DFT results

[r²SCAN+rVV10//rev-vdW-DF2] loss of one Cl atom from adsorbed RhCl2 to the Rh(211) surface, leaving RhCl* and Cl*, at a phosphorus precoverage of 3.7 atoms per nm², simulation cell of 1.07 nm² in the surface plane (remark: the same calculation in rev-vdW-DF2 missed its lab check on clean surfaces' barriers; the slab's lower magnetic state isn't used): forward barrier E_a,fwd, referenced to the adsorbed reactant = 0.01 eV, activation energy of the reverse reaction from the separately adsorbed products = 0.45 eV, change in transition-state energy from the clean surface, with both energies relative to the gas = 0.73 eV
[optB88-vdW//rev-vdW-DF2] reaction Ni(EtCp)2* → Ni(EtCp)* + (EtCp)* on Ni/Si-terminated NiSi(111) precovered with 1.3 (EtCp) per nm², simulation cell of 1.54 nm² in the surface plane (remark: the same calculation in rev-vdW-DF2 missed its lab check on clean surfaces' barriers; DFT didn't follow the whole path): forward barrier E_a,fwd, referenced to the adsorbed reactant = 1.35 eV, activation energy of the reverse reaction from the separately adsorbed products = 3.70 eV
[rev-vdW-DF2] reaction SiH2Cl2* → SiH2Cl* + Cl* on Si-terminated PtSi(011) (axes b < a < c) precovered with 4.4 PF3 per nm², simulation cell of 1.58 nm² in the surface plane (remark: this method missed its lab check on clean surfaces' barriers; the layer has a lower arrangement that the search missed; the surface itself rearranges; the layer rearranges into a higher form than its reference, and a lower one may exist; the search may have missed a lower arrangement of the layer): forward barrier E_a,fwd, referenced to the adsorbed reactant = 0.71 eV, TS energy vs. gas-phase reactant = 0.46 eV, change in transition-state energy from the clean surface, with both energies relative to the gas = 0.39 eV
[r²SCAN+rVV10//rev-vdW-DF2] reaction Ru(EtCp)(dmpd)* → Ru(cyclo[C(CH2CH3)CCHCHCH])(dmpd)* + H* on Ru(10-15) precovered with 1.2 (EtCp) per nm², 1.69 nm² cell, dmpd: 2,4-dimethylpentadienyl (remark: the same calculation in rev-vdW-DF2 missed its lab check on clean surfaces' barriers): forward barrier E_a,fwd, referenced to the adsorbed reactant = 1.15 eV, TS energy vs. gas-phase reactant = -3.12 eV
[r²SCAN+rVV10//rev-vdW-DF2] reaction CH4* → CH3* + H* on Al-terminated D023-ZrAl3(110) (remark: the same calculation in rev-vdW-DF2 missed its lab check): forward barrier E_a,fwd, referenced to the adsorbed reactant = 1.42 eV, TS energy vs. gas-phase reactant = 1.29 eV
[RPBE//rev-vdW-DF2] reaction IrO(MeCp)* → Ir(MeCp)* + O* on Ir(100) (remark: an adsorbate's ring lies on the surface, and has nearly left its metal): forward barrier E_a,fwd, referenced to the adsorbed reactant = 0.86 eV
[RPBE//rev-vdW-DF2] reaction ZrCpCl* → Zr(Cp)* + Cl* on Si-terminated ZrSi2(021) (axes c < a < b): forward barrier E_a,fwd, referenced to the adsorbed reactant = 0.46 eV
[RPBE//rev-vdW-DF2] the reaction Si2Cl6* → SiCl2SiCl3* + Cl* on Si-terminated CoSi2(111) precovered with 3.6 CO per nm², 1.12 nm² cell (remark: the reactant is unbound in this method, so this means little): forward barrier E_a,fwd, referenced to the adsorbed reactant = 1.69 eV